Simulation summary

According to PW91, an atomically thin sheet of Re3 S5 Se1 (on the lattice of W3S5Se) has a density of states within about 0.2 eV of the Fermi energy of 0.255 states/eV per atom.